substrate-free HfO₂ film 6 cation layers thick, cut parallel to the (101) plane of the tetragonal P42/nmc crystal, indexed on a 3.6 × 3.6 × 5.2 Å cell, bare, doped with 1 N for O and 1 F for O per 45 Å² cell, dopants in the middle layers
functional: r²SCAN+rVV10
remark: not checked against measurements; the doped film is only metastable
smallest N-to-F distance r_min: 4.29 Å
average change in bond vectors far from the dopants: 0.01 Å